Calculated properties

VInMgCl6 (space group P312, #149)
functional: DFT (PBEsol)
ΔE_f: -1.4 eV per atom

Ga6Au5Ag3 (space group Amm2, #38)
functional: MACE-MPA-0 (machine-learned potential)
remark: doubtful: it relaxed to a cell whose proportions differ from the given one's by over 8%
ΔE_f: -0.1 eV per atom